Calculations on beta-MgMoO4 in C2/m with derived from the study of a defect (r2SCAN, against HSE06's band edges), and from the study of self-trapping (r2SCAN, with the carrier's self-interaction removed) yield an energy to replace an electron hole with H⁺ of -1.42 eV.
With derived from the study of a defect (r2SCAN, against HSE06's band edges), and from the study of self-trapping (r2SCAN, with the carrier's self-interaction removed), we obtain for GaHf2TaO8 in Imm2 an energy to replace an electron hole with H⁺ of -1.54 eV.
With derived from the study of a defect (r2SCAN, against HSE06's band edges), and from the study of self-trapping (r2SCAN, with the carrier's self-interaction removed), we obtain for gurimite (V₂Ba₃O₈) an energy to replace an electron hole with H⁺ of -1.69 eV.
Calculations on InGa3O6 in P-1 with derived from the study of a defect (r2SCAN, against HSE06's band edges), and from the study of self-trapping (r2SCAN, with the carrier's self-interaction removed) yield an energy to replace an electron hole with H⁺ of -1.65 eV.